First-principles data

[rVV10] ZrMoTiTe6 [R3]: V/N = 28.6 Å^3/atom
[PBEsol] Al3N2Sb [P3m1]: lowest ω_opt(Γ) (< 0 if imaginary) = -40.55 1/cm